Simulation summary

## NaCu2Si2 (100) surface (#139)
r²SCAN results
workfunction: 4.15 eV

## Ac3GeS2 (001) surface (#51)
r²SCAN results
workfunction: 1.79 eV

## Y5Ta2O12 (10-1) surface (#12)
r2SCAN+rVV10 results
workfunction: 2.84 eV

## IrGa (C2/m), (100) surface
r²SCAN results
workfunction: 5.09 eV

## TiSb2 (312) surface (#140)
r²SCAN results
workfunction: 4.54 eV

## MgZrNi4 (F-43m), (100) surface, no spin
r²SCAN results
workfunction: 4.13 eV

## CuAsTe (201) surface (#62)
r²SCAN results
workfunction: 4.71 eV

## CuAg5In2 (112) surface (#123)
r²SCAN results
workfunction: 4.45 eV

## VW2O6 (110) surface (#136)
r²SCAN results
workfunction: 4.46 eV

## RhPt2 (I4/mmm), (103) surface
r2SCAN+rVV10 results
workfunction: 5.52 eV

## LuFe4P2 (201) surface (#136)
r²SCAN results
workfunction: 4.05 eV

## BaAu3Ga4 (101) surface (#123)
r²SCAN results
workfunction: 3.01 eV

## Ni5Pd3 (0001) surface (#166)
r²SCAN results
workfunction: 4.73 eV

## RbTiO2 (0001) surface (#166)
LDA results
workfunction: 2.65 eV

## Ni5Pt3 (221) surface (#65)
r²SCAN results
workfunction: 4.97 eV

## Tc3Co (30-31) surface (#194)
r²SCAN results
workfunction: 4.82 eV

## NiGa2 (Immm), (123) surface, no spin
r²SCAN results
workfunction: 4.59 eV

## KBaTi4Si8O24 (001) surface (#12)
r²SCAN results
workfunction: 2.72 eV

## SrRhGe3 (103) surface (#129)
r²SCAN results
workfunction: 3.67 eV

## alpha-ThSi2-type LaSi2 (I41/amd), (105) surface
r²SCAN results
workfunction: 3.60 eV

## Ca2Pt (201) surface (#62)
r²SCAN results
workfunction: 2.82 eV

## BaPd2Bi2 (11-2) surface (#11)
r2SCAN+rVV10 results
workfunction: 3.74 eV

## ScMg2Si2 (P4/mbm), (112) surface
r²SCAN results
workfunction: 4.26 eV

## MoTeSe (100) surface (#12)
r2SCAN+rVV10 results
workfunction: 4.90 eV